According to r2SCAN, non-polar orthorhombic HfO2 (space group Pbcn) doped with 37.5 cat.% Ti (0 GPa, Hf20Ti12O64 quasirandom supercell, single configuration) (remark: not checked against measurements) has a short lattice constant of the pseudocubic cell of 4.782 Å, an intermediate pseudocubic lattice parameter of 5.092 Å and a longest pseudocubic lattice constant of 5.661 Å.
At the r²SCAN+rVV10 level, oxygen-deficient antipolar Pbca Hf0.5Zr0.5O2 with cation fractions of 6.25% Y and 3.12% Ce compensated by vacancies at 1.56% of the oxygen positions (0 GPa, Zr15Hf14Y2CeO63 quasirandom supercell, single configuration) shows a short lattice constant of the pseudocubic cell of 5.046 Å, an intermediate pseudocubic lattice parameter of 5.106 Å and a longest pseudocubic lattice constant of 5.255 Å.
At the PBEsol level, t-ZrO2:Al (P42/nmc) with 6.25% Al on the cation sublattice and 1.56% charge-compensating V_O on the O sublattice (film constrained in plane to the (001) net of the polar phase, biaxially strained by -3%, own lowest-energy orientation, alloy modeled by one Zr30Al2O63 SQS) (remark: not checked against measurements) shows a short lattice constant of the pseudocubic cell of 4.882 Å, an intermediate pseudocubic lattice parameter of 5.083 Å and a longest pseudocubic lattice constant of 5.226 Å.
At the LDA level, O-deficient, Ba-doped monoclinic ZrO2 (P21/c), 3.12% of cation sites holding Ba and 1.56% of O sites empty for charge neutrality (0 GPa, Zr31BaO63 quasirandom supercell, single configuration) (remark: not checked against measurements) shows a short lattice constant of the pseudocubic cell of 5.083 Å, an intermediate pseudocubic lattice parameter of 5.208 Å and a longest pseudocubic lattice constant of 5.244 Å.